{"formula": "LiInCo2O4", "sg": "C2/m, monoclinic", "case": "on the lattice of LiAgCo2O4", "xc": "PBEsol", "total magnetic moment per atom [μB per atom]": 0.75}
{"formula": "HfVO4", "sg": "Pmc21, orthorhombic", "case": "+0.5% uniaxial strain along [001]", "xc": "r2SCAN", "total magnetic moment per atom [μB per atom]": 0.17}
{"formula": "W3CrN4", "sg": "P3m1", "case": "on the lattice of W3MoN4", "xc": "PBEsol", "total magnetic moment per atom [μB per atom]": 0.00}
{"formula": "Fe2Co2PdNi3", "sg": "Pmm2, orthorhombic", "xc": "PW91", "total magnetic moment per atom [μB per atom]": 1.38}